r2SCAN+rVV10 predicts that a Si atom (bonded to 2 H and 2 I, and to N of the surface) of intact adsorbed SiH2I2 on β-Si3N4(0001) with 6.0 NH2 and 6.0 NH per nm² (coverage 0.67 per nm²) has a shortest Si–H bond length of 1.47 Å, a d_max(Si–H) of 1.48 Å, a shortest Si–I bond length of 2.48 Å, a d_max(Si–I) of 2.70 Å, a length of the Si-N bond to the substrate of 1.97 Å and a vertical position with respect to the top non-H surface atom prior to adsorption of 1.6 Å.